DFT-r2SCAN run on RbBaAs [P6_3/mmc, No. 194] finished: conduction-band effective mass = 0.33 m₀